MgGeN2 in R3m, -0.5% [0001] uniaxial strain by r2SCAN (remark: without LO-TO splitting) -> highest phonon wavenumber at q = 0 (without LO–TO splitting) 839 cm-1
La2ScAlO6 in R-3 by r2SCAN -> cell volume per atom 12.1 Å³ per atom